Task: estimate the r²SCAN result for the (10-10) surface of BaGaGe (P63/mmc) (ending in half a plane of Ba over GaGe).
Answer: change in distance of the outermost Ba atoms from the slab midplane on relaxation -0.03 Å

Q: What does r2SCAN with HSE06 band edges give for selenium replacing arsenic in As4 Mg1 (P4_12_12) (Wyck. 8b, frac. coords. 0.02 0.9 0.13)?
A: The ZPL position for hole capture by a center of charge 0 is 1.02 eV, the reorganization energy for hole capture by the q = 0 defect is 0.41 eV, the mean phonon energy of the q → q + 1 hole-capture transition with q = 0 is 16 meV, the lower bound on the Huang–Rhys factor S for hole capture in charge state 0 is 24.7, the classical barrier ΔEb for non-radiative hole capture in the 0 charge state is 0.23 eV and the PL band maximum ħω_max for radiative capture of a VBM hole in charge state 0 is 0.61 eV.

Q: What does r2SCAN+rVV10 give for Ba4 S3 (R-3m)?
A: The magnetization is 0.016 T and the spin polarisation at the Fermi level is -23 %.

Q: What does r2SCAN+rVV10 with HSE06 band edges give for chlorine replacing sulfur in P2 S7 (P2_1/c) (4e site at (0.45, 0.1, 0.62), most favorable growth conditions for the defect)?
A: The formation energy (charge +1, Fermi level at VBM) is -0.37 eV, the formation energy (charge 0, Fermi level at VBM) is 1.27 eV and the formation energy (charge -1, Fermi level at VBM) is 3.01 eV.

Q: What does r²SCAN give for the N1 Ta1 Ti1(110) surface (Pnma) (outermost layer Ta, subsurface TiN)?
A: The half the trace of the surface stress tensor (tensile positive) is 2.1 N/m.

Q: What does r2SCAN+rVV10 give for the C9H4MnN2O4(001) surface (P2_1/c) (outermost layer H (out of CH2), subsurface N (out of NH), C, H (out of NH), C, N, CH (out of CH2) and C)?
A: The surface formation energy is 0.47 J m-2.

Task: estimate the HSE result for oxygen replacing arsenic in As4 Ge1 Hg2 Si1 (I-4).
Answer: (+/0) thermodynamic transition level above the valence band edge 0.09 eV and (+/0) thermodynamic transition level below the conduction band edge 0.00 eV

Task: estimate the HSE result for a substitutionally disordered alloy of Zn0.125Cd0.875GeAs2 (I-42d).
Answer: calculated band gap 0.57 eV

Q: What does HSE give for the (001) surface of Rb2Se5 (P212121) (ending in Rb over Se, from the bulk band edges)?
A: The IP is 4.11 eV.

Task: estimate the HSE result for Ag vacancy in AgZn2AlTe4 (I-42m).
Answer: (0/-) thermodynamic transition level above the valence band edge 0.05 eV and (0/-) thermodynamic transition level below the conduction band edge 2.03 eV

Task: estimate the r2SCAN+U result for a substitutionally disordered alloy of Mg0.667Ni0.333Ta2O6 (P4_2/mnm).
Answer: average nearest-neighbor distance d(Ni–O) 2.09 Å and average nearest-neighbor distance d(Mg–O) 2.09 Å

Q: What does r²SCAN give for the Al1 Rh2 Ti1(101) surface (I4/mmm) (outermost layer a half-occupied layer of Rh, subsurface Ti and, on the other side, outermost layer a half-occupied layer of Rh, subsurface Al)?
A: The γ_avg is 2.44 J m-2 and the azimuthally averaged mean surface stress (tensile > 0) is 2.4 N/m.

Task: estimate the r²SCAN result for the Na_Zn + Zn_Na antisite pair in Na2 O3 Zn2 (P4_32_12) (charge: 0).
Answer: formation energy of a close antisite pair 1.06 eV

Task: estimate the r2SCAN+rVV10 result for C20H28N8Na2NiO6 (P-1).
Answer: mean atomic volume 9.7 Å³ per atom

Q: What does r2SCAN+rVV10 with HSE06 band edges give for Ag on Ca's site in CaAgBi (P63mc)?
A: The (0/-) thermodynamic transition level above the valence band edge is 0.00 eV and the (0/-) thermodynamic transition level below the conduction band edge is 0.12 eV.

Task: estimate the r²SCAN result for a self-trapped hole (STH) in F6 Pt1 Zn1 (R-3).
Answer: trapping energy E_trap 0.64 eV, energy level above the valence band maximum 1.53 eV, lattice deformation energy 0.89 eV and migration barrier 0.22 eV

Task: estimate the HSE result for the (10-10) surface of AlGeO3 (P-31m) (ending in AlO2 over Ge2O2, from the bulk band edges).
Answer: electron affinity 2.49 eV

Task: estimate the r²SCAN result for Hf on Zr's site next to Ta on Zr's site in monoclinic ZrO2 (P21/c).
Answer: lowest calculated energy vs. the NN pair (charge +1, separation 4.56 Å) 0.00 eV

Task: estimate the r2SCAN+rVV10 result for the Ag1 La1 S2 Se1 Sr1(011) surface (Cmcm) (outermost layer Ag, subsurface S).
Answer: surface formation energy 0.61 J m-2

Task: estimate the r²SCAN result for the Cu1 Sb2 Y1(100) surface (P4/nmm) (outermost layer Cu1 Sb2 Y1, subsurface Cu1 Sb2 Y1).
Answer: change in distance of the outermost Sb atoms from the slab midplane on relaxation 0.27 Å, change in distance of the outermost Y atoms from the slab midplane on relaxation -0.30 Å and change in distance of the outermost Cu atoms from the slab midplane on relaxation -0.53 Å

Task: estimate the r2SCAN+rVV10 with HSE06 band edges result for sulfur replacing chlorine in Ac1 Cl3 (P6_3/m).
Answer: unpaired electron number in the q = +3 state 0.00, unpaired electron number in the q = +1 state 0.00, unpaired electron number in the q = 0 state 1 and unpaired electron number in the q = -1 state 0.00

Task: estimate the r2SCAN with HSE06 band edges result for lithium replacing zinc in Mg1 O3 Zn2 (Imm2) (remark: further charges may be stable).
Answer: PL FWHM (300 K, electron capture, initial charge 0) 0.55 eV

Q: What does r2SCAN with HSE06 band edges give for a sodium vacancy in B1 Na1 O8 S2 (P2/c) (remark: further charges may be stable)?
A: The PL FWHM (300 K, electron capture, initial charge 0) is 0.96 eV.

Q: What does r²SCAN give for the Al2 Ge1 S1(101) surface (I-42d) (outermost layer a half-occupied layer of Al, subsurface S, Al and Ge)?
A: The surface formation energy is 1.00 J m-2.

Task: estimate the r²SCAN result for Al and Si on each other's sites in FeAl3Si2 (Pbcn) (charge: 0).
Answer: formation energy of a close antisite pair 0.30 eV

Task: estimate the r²SCAN result for Al1 Cu4 In3 Se8 (P1).
Answer: distance to the convex hull 3 meV atom⁻¹, cohesive energy Ec 3.52 eV atom⁻¹ and density ρ 5.48 g/cc

Task: estimate the r²SCAN result for a random alloy of Y1.25Ca0.75Ru2O7 (Fd-3m).
Answer: average sphere-integrated spin moment magnitude per Ru atom 1.26 μ_B

Q: What does r2SCAN with HSE06 band edges give for In vacancy in InGa3N4 (P-43m)?
A: The ZPL position for hole capture by a center of charge -1 is 1.56 eV, the reorganization energy for hole capture by the q = -1 defect is 0.39 eV, the mean phonon energy of the q → q + 1 hole-capture transition with q = -1 is 44 meV, the lower bound on the Huang–Rhys factor S for hole capture in charge state -1 is 8.9, the classical barrier ΔEb for non-radiative hole capture in the -1 charge state is 0.86 eV and the PL band maximum ħω_max for radiative capture of a VBM hole in charge state -1 is 1.17 eV.

Task: estimate the HSE result for hydrogen in an interstitial position in Be2 N3 P1 (Cmc2_1).
Answer: (+/-) thermodynamic transition level above the valence band edge 4.01 eV and (+/-) thermodynamic transition level below the conduction band edge 2.32 eV

Q: What does r²SCAN give for a substitutionally disordered alloy of Sc0.75Mn0.25IrSi (Pnma)?
A: The mean atomic volume is 15.5 Å³ per atom.

Q: What does r2SCAN+rVV10 with HSE06 band edges give for F on O's site in C9H7NO4Zn (C2/c) (site 8f at 0.06 0.1 0.57, in equilibrium with the phases into which the crystal would decompose)?
A: The formation energy (charge +1, Fermi level at VBM) is -0.69 eV, the formation energy (charge 0, Fermi level at VBM) is 2.34 eV, the formation energy (charge -1, Fermi level at VBM) is 6.75 eV and the formation energy (charge -2, Fermi level at VBM) is 12.29 eV.

Q: What does r²SCAN give for Sn as a dilute alloying solute in Co1 Pt3 (Pm-3m) (remark: it replaces Co; with a chemical potential of -0.44 eV for the replaced atom)?
A: The enthalpy of dissolution of the solute from its elemental form is -1.01 eV.